| compound | system | theory | remark | infrared band strength per cell for out-of-plane polarisation [km/mol] |
|---|---|---|---|---|
| NH2/H-terminated Si(100)-(2×1) (one of each per dimer, all NH2 on the same side of the dimer row) | band of the skeletal bend at N bonded to two C and Hf (mixed with the skeletal bend at Hf bonded to five N; 3 modes per cell) at the reacting site after the step N-H* + Hf(NEtMe)4 → N-Hf(NEtMe)3* + HNEtMe, in-plane cell area of 1.2 nm² | rev-vdW-DF2 | not checked against measurements; the product may have lower forms | 14 |
| a-InGaZnO4 surface at a coverage of 6.9 OH/nm² | band of the antisymmetric Mo-O stretch of O bonded to Mo (one mode per cell) at the reacting site after the step O-H* + MoO2Cl2 → O-MoO2Cl* + HCl, in-plane cell area of 1.2 nm² | r2SCAN+rVV10 | not checked against measurements; one small patch, and a learned potential made the glass; the product may have lower forms | 37 |
| α-cristobalite SiO2(101) surface with 4.9 single silanol groups per nm² | band of the O-H stretch of OH bonded to Si (one mode per cell) at the reacting site after the step O-MoOCl3* + H2S → O-MoOCl2(SH)* + HCl (earlier: MoOCl4 binds at O-H and loses Cl as HCl), in-plane cell area of 1.6 nm² | PBEsol | not checked against measurements; the product may have lower forms | 31 |
| β-Si3N4(0001) with 6.0 NH2 and 6.0 NH per nm² | band of the antisymmetric Si-N stretch of NH bonded to two Si (one mode per cell) at the reacting site after the step N-H* + HfBr4 → N-HfBr3* + HBr, 1.5 nm² cell | rev-vdW-DF2 | not checked against measurements; the product may have lower forms | 4.9 |